Calculated properties

Al1 In2 O6 Sc1 (space group R3) by DFT-PBEsol => ρ_calc 5.876 g/cm^3, mean NN distance 1.985 Å, unit-cell parameter a 5.275 Å, c-axis length 13.99 Å, mean interatomic distance between aluminum and its 6 nearest neighbouring atoms 1.944 Å, mean interatomic distance between indium and its 6 nearest neighbouring atoms 2.200 Å
TiSnGeSiO8 (space group P1) by DFT-r2SCAN => ρ_calc 2.990 g/cm^3, mean NN distance 1.712 Å, unit-cell parameter a 5.382 Å, b-axis length 5.430 Å, c-axis length 7.514 Å, mean interatomic distance between tin and its 4 nearest neighbouring atoms 1.939 Å
Ga1 In2 La3 Pt3 (space group Amm2) by DFT-r2SCAN => ρ_calc 10.31 g/cm^3, mean NN distance 2.889 Å, unit-cell parameter a 4.138 Å, b-axis length 13.33 Å, c-axis length 7.597 Å, mean interatomic distance between indium and its 12 nearest neighbouring atoms 3.224 Å
AlIn5P3As3 (space group Cm) by DFT-r2SCAN => ρ_calc 4.873 g/cm^3, mean NN distance 2.533 Å, unit-cell parameter a 21.81 Å, b-axis length 4.188 Å, c-axis length 7.269 Å, lattice angle β of the conventional cell 109.4 °